compound	symmetry	system	theory	remark	result
Na2CdSnS4	I-4	-	PBEsol	-	volume 26.3 Å³ per atom
ZrNiCuSi2	I-4m2	ε = +2.4% along [100], all other strain components zero	HISS	-	density of states within about 0.2 eV of the Fermi level 0.188 states/eV per atom; energy relative to the unstrained cell 6.695 meV/atom; uniaxial stress, positive in tension 6.505 GPa
ZnTaN2	I41/amd	on the lattice of MgTaN2	TM	-	calculated band gap 0.00 eV
Sc2NiTl	P4/mmm	-	PBEsol	-	elastic Debye temperature 293.8 K
CsRbAu2Br2F4	Cm	-	r2SCAN	doubtful: it relaxed to a cell whose proportions differ from the given one's by over 8%	volume 27.3 Å³ per atom
cubic perovskite rubidium magnesium trichloride	-	under biaxial strain of -1% in the (110) plane	PBEsol	-	calculated band gap 4.34 eV
Pt2AlGe	Pmc2_1	-	PBEsol	-	volume 15.8 Å³ per atom
ordered RbTa0.5Nb0.5S3	Imm2	-	SCAN+rVV10	doubtful: the cells may differ in a second way, such as a distortion that only some of them made, so their differences needn't come from the stated change	calculated band gap 1.61 eV
ordered Hf0.75Zr0.25N	Pmm2	lattice fixed to that of Hf3TiN4	PBEsol	-	density of states within about 0.2 eV of the Fermi level 0.249 states/eV per atom
MgAg2SnS4	P-42m	-	MVS	-	electron effective mass 0.26 electron masses
AgCd2GaSeS3	Cm	-	r2SCAN	-	density 4.947 g/cm³; mean distance to the nearest neighbour 2.400 Å; lattice constant a 8.346 Å; lattice constant b 8.317 Å; lattice constant c 6.937 Å; β of the conventional cell 126.4 °
Co2NiZnN	P4/mmm	-	r2SCAN	-	lattice constant a 3.730 Å; lattice constant c 3.740 Å; density 8.171 g/cm³; mean distance to the nearest neighbour 2.020 Å
Ag2ZnSiS4	Pc	under biaxial strain of -1.5% in the (010) plane	r²SCAN+D3(BJ)-ATM	-	energy relative to the unstrained cell 2.728 meV/atom; mean in-plane stress, positive in tension -1.402 GPa
ScInAlN3	P3m1	-0.75% [1-100] uniaxial strain	HSE06+BSE	-	refractive index at 589 nm with excitons 2.840
TiAuZnAl	F-43m	-	PBEsol	-	elastic constant C44 52.30 GPa; Drude plasma energy (mean over directions) 3.583 eV; resistivity times mean free path, ρλ (mean over directions) 12.95 10⁻¹⁶ Ω m²; Poisson's ratio (Hill average) 0.435
YSc3Ga2N6	P2/m	lattice fixed to that of YSc3In2N6	HSE06	-	calculated band gap 1.48 eV